Zr$_4$SiC$_2$Sb [P-6m2]
functional: DFT (r2SCAN)
modulus of elasticity in shear: 73.7 GPa
Young's modulus of elasticity: 190 GPa
Poisson's ratio ν: 0.29
volumetric mass density: 6.55 g cm⁻³
bulk modulus of elasticity: 149 GPa
universal elastic anisotropy (A$_U$): 0.63

Ca$_3$In$_4$Ge$_2$ [P-62m]
functional: DFT (r2SCAN)
modulus of elasticity in shear: 22.0 GPa
Young's modulus of elasticity: 57.3 GPa
Poisson's ratio ν: 0.30
volumetric mass density: 5.29 g cm⁻³
bulk modulus of elasticity: 47.9 GPa
universal elastic anisotropy (A$_U$): 0.14

Ca3Zn3Al8 [Immm]
functional: DFT (r2SCAN)
modulus of elasticity in shear: 38.6 GPa
Young's modulus of elasticity: 95.6 GPa
Poisson's ratio ν: 0.24
volumetric mass density: 3.23 g cm⁻³
bulk modulus of elasticity: 60.8 GPa
universal elastic anisotropy (A$_U$): 0.49

Sr2GaZrS5 [Cmc21]
functional: DFT (r2SCAN)
modulus of elasticity in shear: 27.3 GPa
Young's modulus of elasticity: 69.7 GPa
Poisson's ratio ν: 0.28
volumetric mass density: 3.98 g cm⁻³
bulk modulus of elasticity: 51.4 GPa
universal elastic anisotropy (A$_U$): 0.49

Rb$_4$Cu$_3$Cl$_{10}$ [I4/mmm]
functional: r²SCAN+rVV10
modulus of elasticity in shear: 13.6 GPa
Young's modulus of elasticity: 36.1 GPa
Poisson's ratio ν: 0.33
volumetric mass density: 3.61 g cm⁻³
bulk modulus of elasticity: 35.5 GPa
universal elastic anisotropy (A$_U$): 0.85

YInTeO$_6$ [P312]
functional: DFT (r2SCAN)
modulus of elasticity in shear: 69.7 GPa
Young's modulus of elasticity: 181 GPa
Poisson's ratio ν: 0.30
volumetric mass density: 5.98 g cm⁻³
bulk modulus of elasticity: 142 GPa
universal elastic anisotropy (A$_U$): 0.38

Ta$_2$AuAl [I4/mmm]
functional: DFT (r2SCAN)
modulus of elasticity in shear: 54.2 GPa
Young's modulus of elasticity: 149 GPa
Poisson's ratio ν: 0.37
volumetric mass density: 14.5 g cm⁻³
bulk modulus of elasticity: 191 GPa
universal elastic anisotropy (A$_U$): 23

BaMg$_6$In$_2$ [P4/mmm]
functional: DFT (r2SCAN)
modulus of elasticity in shear: 21.7 GPa
Young's modulus of elasticity: 54.4 GPa
Poisson's ratio ν: 0.25
volumetric mass density: 3.55 g cm⁻³
bulk modulus of elasticity: 36.7 GPa
universal elastic anisotropy (A$_U$): 2.5

MgPt$_2$Zn [P4/mmm]
functional: DFT (r2SCAN)
modulus of elasticity in shear: 69.1 GPa
Young's modulus of elasticity: 182 GPa
Poisson's ratio ν: 0.32
volumetric mass density: 13.6 g cm⁻³
bulk modulus of elasticity: 165 GPa
universal elastic anisotropy (A$_U$): 0.77

ZrTaCN [R3m]
functional: DFT (r2SCAN)
modulus of elasticity in shear: 179 GPa
Young's modulus of elasticity: 444 GPa
Poisson's ratio ν: 0.24
volumetric mass density: 10.6 g cm⁻³
bulk modulus of elasticity: 288 GPa
universal elastic anisotropy (A$_U$): 0.19

LaScPd$_6$ [P4/mmm]
functional: DFT (r2SCAN)
modulus of elasticity in shear: 52.7 GPa
Young's modulus of elasticity: 140 GPa
Poisson's ratio ν: 0.33
volumetric mass density: 9.98 g cm⁻³
bulk modulus of elasticity: 135 GPa
universal elastic anisotropy (A$_U$): 0.13

MgTaN$_2$ [P4/mmm]
functional: DFT (r2SCAN)
modulus of elasticity in shear: 201 GPa
Young's modulus of elasticity: 485 GPa
Poisson's ratio ν: 0.21
volumetric mass density: 9.55 g cm⁻³
bulk modulus of elasticity: 276 GPa
universal elastic anisotropy (A$_U$): 0.13